We ran PBEsol+U on O5TaV (space group P-1, #2) (remark: doubtful: it includes the strain energy of another functional's geometry) and found that its mixing energy relative to Ta2O5 and V2O5 in the C2/c structure is 19.98 meV/atom.